Q: What does HISS give for an interstitial O2 molecule in amorphous InGaZnO4 (cooled at 270 K/ps) (at a site beside a void where it rests at charge 0 as a triplet O2 molecule, with O bonded to no metal, and O bonded to no metal) (remark: a learned potential made the glass; not checked against measurements, and a related check on crystals missed; one site in one model; includes a lasting rearrangement of the glass)?
A: The transition level (0/-2) below Ec is 1.33 eV, the acceptor level (0/-1) below Ec is 1.28 eV and the double acceptor level (-1/-2) below Ec is 1.39 eV.